Calculated properties

Q: What does r²SCAN+rVV10 give for CO adsorbate on an InP(100)-(2×2) slab ending in P dimers that each hold one H atom (coverage 0.72 per nm², reacted: its C on 2 P, inserted into a surface bond, and in the surface 1 P-P bond opened) (remark: not checked against measurements; other products may be lower)?
A: The ΔE_ads, reactive, from the gas phase (exothermic < 0) is -0.39 eV.

Q: What does r2SCAN meta-GGA give for an O atom (bonded to 2 In, 1 Ga and 1 Zn; 2.95 Å from the defect) at interstitial H (charge -1; as H on metal; nearest metals Zn at 1.6 Å, In at 2.0 Å, In at 2.7 Å, Ga at 3.1 Å and In at 3.4 Å) in a-InGaZnO (In:Ga:Zn = 3:1:1) (remark: not checked against measurements; a learned potential made the glass; usually not the lowest form at this charge; without the cell's charged background, about 0.2 eV higher per unit of positive charge; with the core hole its sign may differ)?
A: The initial-state O 1s core-level shift (CLS) from the mean O binding energy in the defect-free film is 0.22 eV and the initial-state contribution to the O 1s binding energy shift, referenced to the same atom with no defect present is -0.07 eV.

Task: estimate the rev-vdW-DF2 result for O2* → 2 O* over hfac-covered Ir(211) at an hfac density of 1.6 nm⁻² (1.82 nm² cell, hfac: hexafluoroacetylacetonate) (remark: this method missed its lab check on clean surfaces' barriers; any barrier to entering the layer is left out).
Answer: apparent activation energy relative to the gas-phase reactant -2.79 eV

Q: What does HSE06 on r²SCAN geometries give for an Al atom inserted into amorphous Hf2Si2O5N2 (in charge state +1, E_F = (E_VBM + E_CBM)/2, averaged over the most favourable site per cell) (remark: not checked against measurements; a learned potential made the glass; charge or spin leaves the guest in some cells)?
A: The E_sol (ref. free Al atom) is -4.66 eV.

Task: estimate the DD-PBE0 on HSE06 geometries result for Rh on Ga's site in InGaZnO4 (P2/m) (Ga and Zn ordered in rows, charge 0, spin 1, about Cs symmetry, nucleus: Rh with 5 O at 2.01 to 2.05 Å, part of the defect and with the most spin) (remark: transition-metal guests' couplings missed their lab check; the orbital term is left out, and may be large).
Answer: ¹⁰³Rh isotropic hyperfine coupling constant A_iso 57.3 MHz and anisotropic ¹⁰³Rh hyperfine constant b (A∥ = a + 2b) 24.2 MHz

Task: estimate the r²SCAN ΔSCF result for an O atom (neighbours Ga at 1.86 Å (which has 4 O), Ga at 1.93 Å (5 O), In at 2.24 Å (6 O); 2.55 Å from the defect) at interstitial H (charge -1; as H on metal; nearest metals Ga at 1.7 Å, Zn at 1.7 Å, Ga at 2.5 Å, In at 3.5 Å and In at 3.6 Å) in a-InGaZnO (In:Ga:Zn = 2:3:1) (remark: not checked against measurements; a learned potential made the glass; usually not the lowest form at this charge; includes a lasting rearrangement of the glass; without the cell's charged background, about 0.2 eV higher per unit of positive charge).
Answer: oxygen 1s core-level binding energy minus its mean value in the film without defects -0.24 eV

Q: What does collision-limit rate theory on ωB97M-V//ωB97X-D3(BJ) give for the vapor-phase protolysis CuI + CH3CH(CH3)OH -> Cu(CH3CH(CH3)O) + HI (remark: this method missed its lab check on rates; no saddle was found, and the real rate may be far lower; the pair may be trapped as a complex)?
A: The log10 rate constant (upper bound, cm3 molecule-1 s-1, 100 °C, high-P limit) is -33.1, the log10 rate constant (upper bound, cm3 molecule-1 s-1, 200 °C, high-P limit) is -28.3, the log10 rate constant (upper bound, cm3 molecule-1 s-1, 300 °C, high-P limit) is -25.1 and the log10 rate constant (upper bound, cm3 molecule-1 s-1, 400 °C, high-P limit) is -22.9.

Task: estimate the harmonic transition-state theory on RPBE//rev-vdW-DF2 result for decomposition of adsorbed CH2N(CH)CH2 to adsorbed CH2NCH2 and adsorbed CH on the Pt(111) surface.
Answer: log10 k_fwd (s⁻¹) at 200 °C 6.3, log10 k_fwd (s⁻¹) at 300 °C 7.6, log10 k_fwd (s⁻¹) at 400 °C 8.6 and log10 of the site-normalized backward rate constant in s⁻¹ at unit coverages, 300 °C -0.3

Q: What does TASK give for a near-interface C_O defect in a-Al2O3/In2O3(001) (bixbyite) (6.2 Å past interface 1 into the bixbyite In2O3) (remark: one site in one model; a metastable level in HSE06; the defect moves or rebonds away from this site; includes a wider rearrangement of the stack; an unsure charge correction; its depth differs with its charge; the same calculation in HSE06 missed its lab check)?
A: The E(+6/+5) − E_V in bixbyite In2O3 is 2.66 eV.

Q: What does TASK give for interstitial H in the HfSiO4/Si(001) interface region (d = 0.2 Å into a-HfSiO4 from interface #1, Si(001) (upper face)/HfSiO4, CN = 1 (to Si) for q = +1, CN = 1 (to Si) for q = -1) (remark: one site in one model; its rebonding leaves an atom further out short of a bond; not converged with the cell's size; its depth differs with its charge; the same calculation in HSE06 missed its lab check)?
A: The spacing of the (q/q−1) and (q+1/q) charge transition levels, U_eff = ε(q/q−1) − ε(q+1/q), at q = 0 is -1.55 eV.

Task: estimate the rev-vdW-DF2//r²SCAN+rVV10 result for the reaction (O)2SiH(NMe2)* + H2O → (O)2SiH(OH)* + HNMe2 (co-reactant's ligand exchange; following O-H* + SiH(NMe2)3 → O-SiH(NMe2)2* + HNMe2 and then O-H* + O-SiH(NMe2)2* → (O)2SiH(NMe2)* + HNMe2; the grafted Si is bonded to two O of the surface) on amorphous SiO2 with 4.1 OH per nm² (1.45 nm² cell) (remark: not checked against measurements; one patch of a glass that a learned potential made).
Answer: reactant adsorption energy (negative if bound) -0.53 eV, final-state energy with the by-product desorbed, referenced to the isolated reactants -0.29 eV, E(separated products) − E(separated reactants) at the best site found -0.39 eV, reaction energy from isolated reactants to adsorbed products (before desorption) -1.03 eV and desorption energy of the gas-phase product 0.74 eV

Q: What does PBE0-D3(BJ)//ωB97X-D3(BJ) give for the gas-phase ion-pair formation e⁻ + VEt3(OH) → VEt2(OH)⁺ (rearranged) + C2H5⁻ + e⁻ (remark: not checked against measurements)?
A: The thermochemical threshold at 0 K is 8.77 eV.

Q: What does r2SCAN meta-GGA give for an O atom (bonded to 3 Zn; 3.47 Å from the defect) at interstitial H (charge +1; as a hydroxyl; nearest metals Zn at 2.4 Å, Zn at 2.5 Å, Zn at 2.6 Å, Zn at 2.8 Å and Zn at 2.8 Å) in amorphous gallium-zinc oxide (1:5 Ga:Zn) (remark: not checked against measurements; a learned potential made the glass; without the cell's charged background, about 0.2 eV higher per unit of positive charge; with the core hole its sign may differ)?
A: The initial-state O 1s core-level shift (CLS) from the mean O binding energy in the defect-free film is -0.28 eV and the initial-state contribution to the O 1s binding energy shift, referenced to the same atom with no defect present is 0.02 eV.

Task: estimate the r²SCAN+rVV10 on r²SCAN geometries result for the recoil ejection of F from the surface of initially bare diamond(100), with symmetric dimers (2×1), then modified (added F: 7.9 per nm²) (F knocked outward at 0° to the surface normal, no atom higher, 1 F-C bond to the substrate, 1.01 nm² supercell at 0 K) (remark: the same calculation in r2SCAN missed its lab check on differences between elements' cohesive energies).
Answer: energy to remove a neutral F atom to infinity without relaxation 5.10 eV

Task: estimate the ωB97X-D3(BJ) result for gaseous Y(OEt)3⁺ (doublet, cation of: triethoxoyttrium).
Answer: q_Hirshfeld(Y) 1.07 e, least positive Hirshfeld charge on one ethoxo ligand -0.20 e, most positive Hirshfeld charge on one ethoxo ligand 0.34 e, Hirshfeld spin density on Y 0.01, lowest Hirshfeld spin population on one ethoxo ligand 0.01 and highest Hirshfeld spin population on one ethoxo ligand 0.96

Q: What does RPBE on r²SCAN geometries give for Ge at an Zr site in a-ZrB2 (average over sites) (remark: not checked against measurements; a learned potential made the glass; some hops end in hardly any well; sites were chosen for an easy hop of the host's atom)?
A: The barrier to jump into a neighbouring Zr vacancy is 0.47 eV.

Q: What does rev-vdW-DF2 on r²SCAN+rVV10 geometries give for one H atom on suspended monolayer hexagonal BN with a tetravacancy of one B and its three bonded neighbours (remark: r2SCAN+rVV10 missed the one such barrier measured; bonds of the sheet break open; only between two bound sites, not for getting free; leaving the opening costs more; partly strain, at r2SCAN+rVV10's lattice constant)?
A: The through-sheet diffusion barrier measured from the landing position is 0.20 eV.

Q: What does r²SCAN ΔSCF give for an Al atom (bonded to 5 O at 1.79 to 2.01 Å and 1 Cl at 2.49 Å; bonded to the added Cl; 3.5 Å into the amorphous Al2O3 from the electrode's outer plane) at interstitial Cl (2.2 Å into the amorphous Al2O3 from the electrode's outer plane) in a stack of amorphous Al2O3 between Mo(110) electrodes with 6.2 more O per nm² (remark: atoms' shifts narrowly missed their lab check; one small model of the interface; the stack has a lower, rebuilt form; includes a wider rearrangement of the stack; the oxide's binding energies are probably too high)?
A: The Al 2p XPS peak position in binding energy (E_F = 0, calibrated to one measured peak) is 75.38 eV.

Q: What does HSE06 ΔSCF on r²SCAN geometries give for Ge on Al's site next to La on Al's site in alpha-Al2O3 (R-3c) (charge -1, atom: Al with 6 O at 1.90 to 1.94 Å, 3.2 Å from the defect) (remark: such values missed their lab check, which had only other elements)?
A: The Al 2p XPS chemical shift relative to the defect-free host is -0.55 eV.

Task: estimate the HSE06 on r²SCAN geometries result for a Zn atom (bonded to 4 O at 1.91 to 2.07 Å) in amorphous Ga-Zn oxide (Ga:Zn = 5:1) (defect-free, quenched sample 3) (remark: such values missed their lab check; a learned potential made the glass).
Answer: C_Q(⁶⁷Zn) -14.0 MHz

Q: What does RPBE give for an isolated Os adatom on the bare RuAl(110) surface (remark: the same calculation in r2SCAN+rVV10 missed its lab check on barriers)?
A: The hopping barrier along the easiest diffusion direction is 0.981 eV.

Q: What does r2SCAN meta-GGA give for an O atom (bonded to 2 In and 2 Zn; 3.06 Å from the defect) at an O vacancy with one H 3.6 Å away (charge -1; as H on metal; the missing O was bonded to 1 In, 2 Ga and 1 Zn; the metals nearest to the vacant site are Ga at 1.3 Å, In at 1.7 Å, Zn at 2.7 Å, Ga at 3.1 Å and Zn at 3.3 Å) in amorphous In-Ga-Zn oxide (In:Ga:Zn = 2:1:3) (remark: such values missed their lab check; a learned potential made the glass; metals trap two of the electrons, and in HSE06 such forms are almost never as stable as charge +1; the sign means little, as η is near 1)?
A: The ¹⁷O C_Q is -1.99 MHz and the EFG asymmetry parameter η is 0.93.

Task: estimate the RPBE result for W diffusion along the (10-11)[1-210] symmetric tilt grain boundary in hcp Ru (remark: the same calculation in r2SCAN missed its lab check).
Answer: energy of W in the substitutional position above its ground-state configuration there 0.00 eV and E(W_Ru + V_Ru pair) − E(most stable W state there) 1.90 eV

Q: What does TASK give for an O vacancy with added N near the interface of amorphous SiO2 on amorphous InGaZnO4 (3.3 Å into the amorphous InGaZnO4 from interface 1) (remark: one site in one model; shallow levels aren't counted; the passivant doesn't stay bonded at the defect; includes a wider rearrangement of the stack; a more oxidized form may be more stable)?
A: The equilibrium trap charge state with E_F at E_v of a-InGaZnO4 is 5 e.

Task: estimate the LAK on r²SCAN geometries result for an O atom (bonded to 2 In and 2 Zn; 3.92 Å from the defect) at an O vacancy with one H 3.5 Å away (charge -1; as H on metal; the missing O was bonded to 1 In and 3 Zn; the metals nearest to the vacant site are Zn at 1.5 Å, Zn at 2.0 Å, Zn at 2.1 Å, In at 2.1 Å and In at 3.5 Å) in amorphous indium-zinc oxide (1:3 In:Zn) (remark: such values missed their lab check; a learned potential made the glass; it may ionize in a larger cell; metals trap two of the electrons, and in HSE06 such forms are almost never as stable as charge +1; the sign means little, as η is near 1).
Answer: ¹⁷O C_Q 2.40 MHz

Task: estimate the HSE06 hybrid DFT result for the complex formed by a C interstitial and a Sc dopant on a Si site (C_i–Sc_Si) in 4H-carborundum (at the k site of Si, total magnetic moment 0 μ_B for q = +3 and 1 μ_B for q = +2) (remark: the same atoms are lower as another defect; one charge is never the lowest (negative U); an unsure charge correction).
Answer: triple donor level (3+/2+) above E_v 0.28 eV and triple donor level (3+/2+) below E_c 2.86 eV

Q: What does harmonic transition-state theory on RPBE//rev-vdW-DF2 give for the reaction TiCl4* → TiCl3* + Cl* on Al-terminated γ-TiAl(110) precovered with 3.7 CH3CH(CH2)CH3 per nm² (1.37 nm² cell) (remark: the barrier may be too high, as the path starts above the reactants' lowest state; the surface itself rearranges; the layer rearranges into a higher form than its reference, and a lower one may exist; may include a further rebuilding of the surface; any barrier to entering the layer is left out; may be too fast, as any rise to the separated fragments isn't counted)?
A: The log10 of the probability of reaction per impinging gas molecule at 300 °C, provided the layer does not block it is -21.5.

Q: What does r²SCAN+rVV10 give for a surface Zn atom (bonded to 2 O and 2 F, and to Cl of the adsorbate; 2.6 Å below the adsorbate-free surface's top heavy atom) beside reacted TiCl4 (split into Cl3Ti (on F, O and Zn) and Cl (on Zn)) on fluorinated wurtzite ZnO(10-10) (F coverage 11.9 nm⁻²) (adsorbed at a surface density of 0.75 × 10¹⁴ per cm²) (remark: the surface is metastable, as it has a lower form; other products may be lower)?
A: The d_min(Zn–O) is 1.99 angstrom, the Zn-O bond length (max) is 2.01 angstrom, the d_min(Zn–F) is 2.01 angstrom, the Zn-F bond length (max) is 2.03 angstrom and the bond length between surface Zn and adsorbate Cl is 2.39 angstrom.

Task: estimate the DD-PBE0 on HSE06 geometries result for the complex formed by a Mg dopant on a Ti site and an Al dopant on a Ti site (MgTi–AlTi) in rutile titanium(IV) oxide (charge 0, spin 1/2, about C1 symmetry, nucleus: O with 1 O at 1.33 Å, 1 Al at 1.94 Å, 1 Mg at 2.29 Å and 1 Ti at 2.63 Å, 1.33 Å from the atom with the most spin) (remark: a lower, rearranged state exists; the sign means little, as η is near 1).
Answer: C_Q(¹⁷O) -14.8 MHz

Task: estimate the r²SCAN+rVV10 result for near-interface trivalent silicon (two N back bonds, one O back bond), Si2N2O on Si(001) (3.4 Å into the amorphous Si2N2O from interface 2, total charge 0, reaction: Si• + HF → Si-F + H) (remark: one path at one site in one model; the released atom ends up bonded, not free; an end point may not be fully relaxed; not checked against measurements).
Answer: energy of the reaction-path end point relative to the neutral dangling bond and HF at infinite separation -1.20 eV

Q: What does r2SCAN meta-GGA give for antipolar orthorhombic (Pbca) ZrO2 (clamped to the polar phase's (011) plane at 0% biaxial strain, in its own lowest orientation) (remark: not checked against measurements)?
A: The shortest cell edge in the pseudocubic setting is 5.044 angstrom, the median of the three pseudocubic lattice parameters is 5.099 angstrom and the longest pseudocubic lattice parameter is 5.286 angstrom.

Q: What does RPBE//rev-vdW-DF2 give for the reaction Ni(iPr-dad)2* → Ni(iPr-dad)* + iPr-dad* on Ni/Si-terminated NiSi(111) precovered with 2.6 Si per nm² (1.54 nm² cell, iPr-dad: 1,4-diisopropyl-1,4-diazabutadiene) (remark: the saddle has no imaginary mode on a rigid slab; the surface itself rearranges; the clean surface's value is doubtful; DFT didn't follow the whole path; it binds differently on the clean surface)?
A: The coverage-induced shift of the transition-state energy from its clean-surface value, both relative to the gas phase is 0.06 eV.